Simulation summary

We ran hybrid DFT (HSE06) on H_i near the SiO2/4H-SiC(11-20) interface (amorphous SiO2 layer, 2.2 Å away from interface 1, bonded to 1 oxygen atom(s) when the charge is +1 and 1 when it is -1) (remark: one site in one model; includes a wider rearrangement of the stack; the defect moves or rebonds away from this site; the H stays a proton, with its electrons on the stack's own atoms; its depth differs with its charge; this method missed its lab check) and found that its (+1/-1) charge transition level above the VBM of 4H-SiC is 2.92 eV, its +1/-1 ionization level below the CBM of 4H-SiC is 0.22 eV, its (+1/-1) charge transition level above the VBM of amorphous SiO2 is 5.28 eV and its (+1/-1) charge transition level below the CBM of amorphous SiO2 is 2.20 eV.